DFT results

trimethylsilylated α-cristobalite SiO2(101) (2.4 OSiMe3/nm², 2.4 OH/nm²), O atom (in C2H4O2; bonded to H and C) of reacted acetic acid (turned into C3H7O2 (with CH3 from the slab, on Si)), coverage 0.61 per nm² / PBEsol ΔSCF on r2SCAN+rVV10 geometries (remark: its lab check passed, but had no case like this; one of several forms of this termination; other products may be lower) / O 1s core-electron binding energy (CEBE) from the adsorbate-free substrate's vacuum level on a scale anchored to one measured line: 537.54 eV / O 1s binding energy shift relative to the substrate peak: 0.31 eV
hydroxylated monoclinic HfO2(-111) surface (2.3 terminal OH/nm², 2.3 bridging OH/nm²), O atom (in C2F3O2; bonded to C, and to Hf of the surface; one of 2 alike) of reacted CF3COOH (split into C2F3O2 (on Hf) and H (on O)), coverage 0.76 per nm² / PBEsol ΔSCF on r2SCAN+rVV10 geometries (remark: its lab check passed, but had no case like this; other products may be lower) / O 1s core-electron binding energy (CEBE) from the adsorbate-free substrate's vacuum level on a scale anchored to one measured line: 537.66 eV / O 1s binding energy shift relative to the substrate peak: 2.31 eV
bare α-Al2O3 (0001) substrate, surface O atom (bonded to 3 Al, and to Al of the adsorbate; 0.2 Å below the adsorbate-free surface's top heavy atom; one of 3 alike) beside reacted AlMe2(OiPr) (split into C4H10AlO (on Al and O) and CH3 (on Al)), coverage 0.73 per nm² / PBEsol ΔSCF on r2SCAN+rVV10 geometries (remark: its lab check passed, but had no case like this; other products may be lower) / O 1s core-electron binding energy (CEBE) from the adsorbate-free substrate's vacuum level on a scale anchored to one measured line: 536.40 eV / O 1s binding energy shift relative to the substrate peak: 0.94 eV